Calculated properties

## C20H14O2 [#2]
r²SCAN+rVV10 results
C 2p electron count per atom (filled states): 2.8
occupied C 2p band center relative to the valence band maximum: -5.08 eV
H 1s electron count per atom (filled states): 0.7
occupied H 1s band center relative to the valence band maximum: -6.20 eV
O 2p electron count per atom (filled states): 4.7
occupied O 2p band center relative to the valence band maximum: -4.87 eV

## InAg2GeS4 [#82]
r²SCAN results
Ag 4d electron count per atom (filled states): 9.8
centre of gravity of the occupied Ag 4d states with respect to the Fermi energy: -4.27 eV
In 5s electron count per atom (filled states): 1.0
centre of gravity of the occupied In 5s states with respect to the Fermi energy: -7.86 eV
In 5p electron count per atom (filled states): 1.5
Ge 4s electron count per atom (filled states): 1.6